Simulation summary

At the transition-state theory on HSE06-D3(BJ)//r²SCAN+rVV10 level, the reaction O-SiH(NMe2)2* + NH2 → O-Si(NMe2)2* + NH3 (hydrogen abstraction by a radical; following O-H* + SiH(NMe2)3 → O-SiH(NMe2)2* + HNMe2; the grafted Si is bonded to one O of the surface) on α-cristobalite SiO2(101) with 4.9 single silanols per nm² (1.63 nm² cell) (remark: not checked against measurements; depends by tenths of an eV on whether the radical is hydrogen-bonded; depends on whether the radical takes a hydrogen bond) shows a log10 of the pseudo-first-order rate constant (s⁻¹) for reaction of a free site with the gas at 1 Torr and 200 °C of 4.6, a log10 of the pseudo-first-order rate constant (s⁻¹) for reaction of a free site with the gas at 1 Torr and 300 °C of 4.2, a log10 of the pseudo-first-order rate constant (s⁻¹) for reaction of a free site with the gas at 1 Torr and 400 °C of 4.0, a log10 of the rate constant (s⁻¹) for reaction from the adsorbed state at 100 °C of 11.8, a log10 of the rate constant (s⁻¹) for reaction from the adsorbed state at 200 °C of 11.9 and a log10 of the rate constant (s⁻¹) for reaction from the adsorbed state at 300 °C of 11.9.
According to transition-state theory on HSE06-D3(BJ)//r²SCAN+rVV10, the reaction SiHCl3(g) → SiHCl2* + Cl* (dissociative adsorption) at the two atoms of one dimer (bare Si and bare Si) on otherwise Cl-passivated Si(001)-2×1 surface (2.36 nm² surface cell) (remark: r2SCAN+rVV10 missed its lab check on barriers) has a log10 of the gas-surface reaction rate in s⁻¹ per free site at a reactant gas pressure of 1 Torr and 400 °C of 4.2, a log10 of the gas-surface reaction rate in s⁻¹ per free site at a reactant gas pressure of 1 Torr and 600 °C of 3.5, a log10 of the gas-surface reaction rate in s⁻¹ per free site at a reactant gas pressure of 1 Torr and 800 °C of 3.1, a log10 of the gas-surface reaction rate in s⁻¹ per free site at a reactant gas pressure of 1 Torr and 1000 °C of 2.9, a log10 of the rate constant in s⁻¹ from the adsorbed state at 400 °C of 10.2 and a log10 of the rate constant in s⁻¹ from the adsorbed state at 600 °C of 10.6.
At the transition-state theory on r²SCAN+rVV10 level, the reaction SiH2Cl2(g) + H* → SiHCl2* + H2(g) (exchange with a surface group; the two bonds swap partners) at a surface Ge atom on hydrogen-covered germanium (001) 2×1 surface (2.56 nm² surface cell) (remark: not checked against measurements; a lower path may exist) shows a log10 of the gas-surface reaction rate in s⁻¹ per free site at a reactant gas pressure of 1 Torr and 300 °C of -14.7, a log10 of the gas-surface reaction rate in s⁻¹ per free site at a reactant gas pressure of 1 Torr and 400 °C of -12.2, a log10 of the gas-surface reaction rate in s⁻¹ per free site at a reactant gas pressure of 1 Torr and 500 °C of -10.3, a log10 of the rate constant in s⁻¹ from the adsorbed state at 300 °C of -5.9, a log10 of the rate constant in s⁻¹ from the adsorbed state at 400 °C of -3.2 and a log10 of the rate constant in s⁻¹ from the adsorbed state at 500 °C of -1.2.
At the transition-state theory on rev-vdW-DF2//r²SCAN+rVV10 level, the etch step (*N)2(*NH)SiF + H2(g) → (*N)2SiHF···*NH2 (H2 adding across the Si-N back bond (to *NH)) on β-phase Si<sub>3</sub>N<sub>4</sub>(0001) with mixed surface termination, 6.0 NH<sub>2</sub> plus 6.0 NH per nm² (1.50 nm² surface cell) (remark: r2SCAN+rVV10 missed its lab check on barriers) shows a log10 of the rate of passing over the activation barrier in s⁻¹ per available site, gas reactant at 1 Torr, 25 °C of -40.7, a log10 of the rate of passing over the activation barrier in s⁻¹ per available site, gas reactant at 1 Torr, 250 °C of -21.6 and a log10 of the rate of passing over the activation barrier in s⁻¹ per available site, gas reactant at 1 Torr, 600 °C of -11.5.
At the transition-state theory on RPBE//r²SCAN+rVV10 level, the etch step (*GeCl)(*Si)2SiCl + HCl(g) → (*Si)2SiCl2 + *GeHCl (HCl breaking the Si-Ge dimer bond) on (2×1)-reconstructed Si<sub>0.5</sub>Ge<sub>0.5</sub>(100) surface with each dimer atom terminated by one chlorine atom (reactant geometry at Si: r(Si–Cl) = 2.05, r(Si–Si) = 2.34 and 2.36, r(Si–Ge) = 2.47 Å, scissile bond 2.47 Å, A<sub>cell</sub> = 1.22 nm²) (remark: r2SCAN+rVV10 missed its lab check on barriers; one random arrangement of the alloy) shows a log₁₀[r(1 Torr, 25 °C)/s⁻¹] for reaction from the gas phase (r per free site) of -34.5, a log₁₀[r(1 Torr, 250 °C)/s⁻¹] for reaction from the gas phase (r per free site) of -18.4 and a log₁₀[r(1 Torr, 600 °C)/s⁻¹] for reaction from the gas phase (r per free site) of -9.7.
At the transition-state theory on rev-vdW-DF2//r²SCAN+rVV10 level, the reaction C2H4(g) → C2H4* (addition to dangling bonds; one C atom bonds to the bare site) at a bare C atom on otherwise H-covered diamond(001)-2×1 (a neighbouring C bears H, 1.01 nm² cell) (remark: r2SCAN+rVV10 missed its lab check on barriers) shows a log10 of the gas-surface reaction rate in s⁻¹ per free site at a reactant gas pressure of 1 Torr and 700 °C of 2.5, a log10 of the gas-surface reaction rate in s⁻¹ per free site at a reactant gas pressure of 1 Torr and 900 °C of 2.6 and a log10 of the gas-surface reaction rate in s⁻¹ per free site at a reactant gas pressure of 1 Torr and 1100 °C of 2.7.
At the transition-state theory on r²SCAN+rVV10 level, the ligand transfer F* + TiCl4 → Cl* + TiFCl3, which hands Cl to a top Hf atom (originally bonded to 5 F and 1 O) on amorphous HfO<sub>2</sub> with 6.7 F/nm² (1.19 nm² surface cell) (remark: this method missed its lab check on barriers; a higher saddle may lie on the way; a lower path may exist; much of the barrier may be the way back from a partly reacted state; one patch of a glass that a learned potential made; the barrier may be largely the molecule's release from another site; the products lie above the transition state; the surface is metastable, as it has a lower form) shows a log10 of the rate of passing over the activation barrier in s⁻¹ per available site, gas reactant at 1 Torr, 250 °C of 4.1 and a log10 of the rate of passing over the activation barrier in s⁻¹ per available site, gas reactant at 1 Torr, 350 °C of 3.7.